| formula | system | method | remark | result |
|---|---|---|---|---|
| the aqueous cleavage of the Hf-O bond of Hf(OH)3-OHf(OH)3 (a cluster model of HfO2) by F⁻ | no further explicit waters, etchant at 1 mol/L, a path on which the metal first binds the new group | PBE0-D3(BJ)/SMD//B3LYP-D4 | this method missed its lab check; the change with temperature is unreliable; the metal has fewer neighbors than in many solids, so may react far more easily than its film; the metal may hold too few waters; with so few waters the separated reactants lie too high, so the etchant seems too reactive; ωB97M-V's barriers on metals are below measured ones; forms with a further bridge, which can be much lower, were left out | decadic logarithm of the Eyring–Polanyi rate per bond in s⁻¹ at 80 °C with etchant at 1 mol dm⁻³ -2.2 |
| one Sn atom on free-standing monolayer h-BN with a four-atom hole (one N and its three neighbours) whose 6 rim atoms are replaced by O | where it lands, in a periodic sheet of 68 atoms | HSE06+rVV10 on r2SCAN+rVV10 geometries | - | energy of the highest occupied state referenced to the atom-side vacuum level -3.94 eV; E_LUMO vs. vacuum level on the side with the atom -2.07 eV |
| α-cristobalite SiO2(101) surface with 4.9 single silanol groups per nm² | band of the umbrella of CH3 bonded to O (mixed with the antisymmetric deformation of CH3 bonded to O; 3 modes per cell) at the reacting site after the step O-H* + Si(nPr)(OMe)3 → O-Si(nPr)(OMe)2* + MeOH, 1.6 nm² cell | PBEsol | not checked against measurements; the product may have lower forms | IR intensity per cell with the field normal to the surface 2.5 km/mol |
| the reaction CH3C(C)NC(CH3)NC(CH2)CH2* → CH3C(N)NC(CH2)CH2* + CH3CC* on Cu(111) | - | rev-vdW-DF2 | - | d_TS(C-N), breaking bond 2.12 Å; abs(ν_imag) at the TS, rigid slab 277 1/cm; net Bader charge of the adsorbate at the transition state -1.40 e; ZPE correction to E_a,fwd -0.08 eV |